Q: What does r2SCAN give for the Si_Ga–C_As complex in zinc-blende GaAs (space group F-43m, cubic) (charge 0, atom: Ga with 1 C at 2.10 Å and 3 As at 2.50 to 2.53 Å, 2.1 Å from the defect)?
A: The Ga Bader charge q (ground state) is 0.81 e and the Δq_Bader(Ga) relative to the pristine bulk is 0.14 e.